Simulation summary

tetragonal YUBi₂ (space group P4/mmm, tetragonal) | PET-OMat-S (machine-learned potential) | volume per atom 32.3 Å³ per atom
triclinic LiSn₂Cl₅ (space group P1, triclinic) | PBEsol | volume per atom 26.4 Å³ per atom
cubic BaSrZrMnO₆ (space group F4̄3m, cubic) | PBEsol (remark: not the ground state) | volume per atom 12.6 Å³ per atom
orthorhombic Rh₃Sn (space group Fmmm, orthorhombic) | r2SCAN | volume per atom 15.1 Å³ per atom